We ran DFT-PBEsol on NaCdP in P63mc and found that its shear modulus (VRH average) is 16.58 GPa, its aggregate Young's modulus Y (VRH) is 42.52 GPa, its elastic stiffness coefficient c11 is 99.79 GPa, its elastic stiffness coefficient c12 is 41.77 GPa, its elastic stiffness coefficient c13 is 5.81 GPa and its elastic stiffness coefficient c33 is 36.98 GPa.